a-InGaZnO4 obtained at a quenching rate of 3 K ps⁻¹, O atom (bonded to 2 In, 1 Ga and 1 Zn; 2.73 Å from the defect) at an O vacancy holding two H (charge +2; as one H on metal and a hydroxyl; the missing O was bonded to 2 In and 2 Zn; nearest metals In at 2.1 Å, In at 2.1 Å, Zn at 2.2 Å, Zn at 2.5 Å and Ga at 3.4 Å); LAK on r2SCAN geometries (remark: such values missed their lab check; a learned potential made the glass); quadrupole coupling C_Q of ¹⁷O -2.79 MHz
cubic BN, N interstitial, charge +1, D2d symmetry, atom: the defect's N, with 1 N and 2 B as neighbours; r2SCAN; single-atom (Einstein) wavenumber (stiffest axis, with all other atoms held) 1281 cm-1; single-atom (Einstein) wavenumber (middle axis, with all other atoms held) 890 cm-1; single-atom (Einstein) wavenumber (softest axis, with all other atoms held) 561 cm-1
reaction Ir(CH2CHCHCH2)(Cp)* → Ir(CH2CHCHCH2)* + (Cp)* on Ir(211) precovered with 7.7 NH per nm², in-plane cell area 1.82 nm²; optB88-vdW//rev-vdW-DF2 (remark: the same calculation in rev-vdW-DF2 missed its lab check on clean surfaces' barriers); activation barrier from the adsorbed reactant 1.39 eV
hexagonal WSe2 (2H, P63/mmc) with 12.5% V occupancy of the W site (2.0×10²¹ V atoms/cm³), layered crystal in bulk form, neutral dopant superlattice, r2SCAN+rVV10 cell parameters of the undoped host, SOC excluded; TASK on r2SCAN+rVV10 geometries (remark: the same calculation in HSE06 missed its lab check); optical effective mass along c (undoped host with as many holes in rigid bands) 1.58 m_e; optical effective mass perpendicular to c (undoped host with as many holes in rigid bands) 0.708 m_e
P_Si–H complex near the SiO2/Si(001) interface (model 3), d_int = 3.4 Å (in Si, from interface #1); TASK (remark: one site in one model; shallow levels aren't counted); stable charge across the gap of Si 0.00 e
β-Ga2O3 [C2/m], Mg on the Ga site complexed with a vacancy on the Ga sublattice, first Ga site 4-coordinate by O, mean 1.84 Å, second Ga site 6-coordinate by O, mean 2.00 Å, spin-only moments 2 μB (charge -2) and 1 μB (charge -3), charge -2 in a higher-lying local minimum; r2SCAN (remark: the pair isn't bound at some charges; an unsure charge correction; the host also self-traps holes; its two charges lie on unlike sites; such values missed their lab check); emission width at 0 K (hole capture at charge -3) 0.38 eV
amorphous Ga-Zn oxide (Ga:Zn = 2:1), Ga atom (neighbours O at 1.87, 1.91, 1.93, 1.93 and 2.07 Å; nearest metal Ga at 2.99 Å; 5.38 Å from the defect) at an O vacancy holding one H (charge 0; as H on metal; the missing O was bonded to 2 Ga and 1 Zn; nearest metals Zn at 1.7 Å, Ga at 1.8 Å, Ga at 2.2 Å, Zn at 3.8 Å and Zn at 3.8 Å); LAK on r2SCAN geometries (remark: a learned potential made the glass; the structure isn't a minimum in HSE06; it may ionize in a larger cell; this form is never the stable one in HSE06); net s spin on the atom (in its PAW sphere) 0.006 electrons; net p spin on the atom (in its PAW sphere) 0.003 electrons; net d spin on the atom (in its PAW sphere) 0.001 electrons
bare W(110) following nitrogen adsorption, 3.5 × 10¹⁴ cm⁻² N added, reaction NH3(g) → N(surface) + 3/2 H2(g), surface area of 0.85 nm² per cell; r2SCAN+rVV10 (remark: this method missed its lab check); mean reaction energy (from zero up to this coverage) -1.28 eV
transition state in the aqueous cleavage of the Si-N bond of Si(CH3)3-NHSiH3 (a cluster model of SiCN) by HF2⁻ with NH4⁺, 3 further explicit waters, etchant at 1 mol/L, its parts already together, direct path with no adduct; at this point: Si-F forms and Si-N breaks; B3LYP-D4/C-PCM; Si-N distance (bond to the leaving group) 1.930 Å; magnitude of the imaginary frequency 90 cm-1; Si-F distance (forming bond) 2.569 Å; angle between the forming bond and the bond to the leaving group 173 degrees
amorphous indium gallium zinc oxide with an atomic ratio of In:Ga:Zn = 1:2:1, In atom (bonded to 5 O; 2.86 Å from the defect) at interstitial H (charge +1; as a hydroxyl; nearest metals Zn at 2.2 Å, Zn at 2.6 Å, Ga at 2.7 Å, Ga at 2.8 Å and In at 2.9 Å); LAK on r2SCAN geometries (remark: such values missed their lab check, which had only other elements; a learned potential made the glass; the sign means little, as η is near 1); quadrupole coupling C_Q of ¹¹⁵In 305 MHz
amorphous HfSiO4, reaction Si-O + NH3 → Si-NH2 + H-O of one molecule with one Si-O bond, at one 1.6 Å bond picked for a low transition state, with the attacked Si bonded to 4 O, and the leaving O to 2 Si at an angle of 130° to the bond; PBE0-D3(BJ) on r2SCAN+rVV10 geometries (remark: a learned potential made the glass; the attacked bond doesn't fully break); calculated gap of the cell at Γ (at the transition state) 6.81 eV; calculated gap of the cell at Γ (in the product) 6.45 eV
Ni2Si [Pnma], free-standing 1.23 nm thick (100) film, 30 atomic layers, both faces Ni-terminated and cut 0.63 Å above the next Ni layer, 300 K, current along [001]; r2SCAN (remark: not checked against measurements); ballistic conductance per width 5.55 G₀/nm; ballistic conductance per cross-sectional area 0.348 ×10¹⁵ S/m²; ratio to the bulk's ballistic conductance per area 0.577; ratio to the bulk's conductivity (at the same constant relaxation time) 0.340
MoS2 (2H polytype, P63/mmc) containing 5.8×10²⁰ V atoms per cm³ on 3.12% of its Mo lattice sites, layered crystal in bulk form, neutral dopant superlattice, r2SCAN+rVV10 cell parameters of the undoped host, SOC excluded; HSE06 on r2SCAN+rVV10 geometries (remark: not checked against measurements); Fermi level below the valence band edge (undoped host with as many holes in rigid bands) 0.343 eV; density of states at the Fermi level (undoped host with as many holes in rigid bands) 2.7e+21 per eV per cm³
bare Rh(111), C atom (bonded to N and 3 C) of intact adsorbed tBuNH2, coverage 1.01 per nm²; r2SCAN+rVV10; bond length C-N 1.50 Å; shortest bond length C-C 1.52 Å; longest bond length C-C 1.53 Å; height above the adsorbate-free surface's top heavy atom 3.3 Å
α-cristobalite SiO2(101) with 4.9 Cl per nm², etch step (*O)3SiCl + HF(g) + HF(g) → (*O)2SiClF + *OH + HF(g) (HF breaking the Si-O back bond, with a second HF as the proton's relay), 1.63 nm² cell; r2SCAN+rVV10; zero-point correction to the activation barrier (from the adsorbed state) 0.02 eV; zero-point correction to the transition-state energy (relative to the separated reactants) 0.17 eV; zero-point correction to the co-adsorption energy of both molecules before reaction 0.15 eV; zero-point correction to the reaction energy (from the separated reactants to the separated products) 0.11 eV
Ruddlesden-Popper phase Ca4Ti3O10, (001) layer, 0% equibiaxial strain, P21/c monodomain, Ruddlesden-Popper aristotype axes a ≤ b, constant-strain conditions at 0 K; LDA (remark: the same calculation in r2SCAN+rVV10 missed its lab check; the Ruddlesden-Popper cell can't hold tilts that may lower it); mean static permittivity 85.3; static permittivity normal to the film 31.6; static permittivity along a 112; static permittivity along b 112; static permittivity along c 31.6